{"formula": "Fe4YDy", "sg": "#216", "xc": "r2SCAN+DMFT at 600 K with a fixed double counting, paramagnetic, with an assumed rate for phonons", "resistivity at 600 K by DMFT [μΩ cm]": 119}
{"formula": "Zr5Ga4", "sg": "P63/mcm", "xc": "r2SCAN+rVV10", "remark": "the magnetic order is undecided", "magnetic moment [μB per atom]": 0.05}
{"formula": "LiNbO3-type zinc tin trioxide", "case": "(11-20)-oriented surface", "xc": "DFT (r2SCAN)", "ionization energy [eV]": 7.20}
{"formula": "MgGeB2O6", "sg": "#148", "xc": "r2SCAN with independent particles and HSE06's gap, at long wavelengths", "long-wave birefringence by independent particles": 0.080, "long-wave refractive index by independent particles": 1.74}
{"formula": "In2Ag2TeS3", "sg": "#5", "xc": "hybrid DFT (HSE06)", "complexity factor of the holes in HSE06": 0.9, "hole mass in HSE06, in the lightest direction [mₑ]": 0.52, "hole mass in HSE06, in the heaviest direction [mₑ]": 1.02, "least vertical distance from the holes' band to the next, near its edge, in HSE06 [eV]": 0.08, "assured complexity factor of the holes in HSE06": 0.9, "assured density-of-states mass of the holes in HSE06 [mₑ]": 0.68}
{"formula": "BeSiP2", "sg": "#122", "xc": "r2SCAN+rVV10", "volume [Å³ per atom]": 16.6}
{"formula": "MgZn4Se5", "sg": "P3m1", "xc": "Boltzmann equation in r2SCAN", "ratio of the best direction's lattice thermal conductivity to the worst's at 300 K by the Boltzmann equation in r2SCAN": 1.54, "lattice thermal conductivity in its worst direction at 300 K by the Boltzmann equation in r2SCAN [W/(m K)]": 8.85, "mean width of the phonons, as a share of their frequency, at 300 K by the Boltzmann equation in r2SCAN [%]": 0.85, "mean lattice thermal conductivity at 300 K by the Boltzmann equation in r2SCAN [W/(m K)]": 12.04}
{"formula": "ZnHg4S5", "sg": "#160", "case": "start: HSE06, carriers: holes", "xc": "G0W0@HSE06, with spin-orbit coupling where it matters, at 300 K", "density-of-states mass of the holes by G0W0 [mₑ]": 1.78}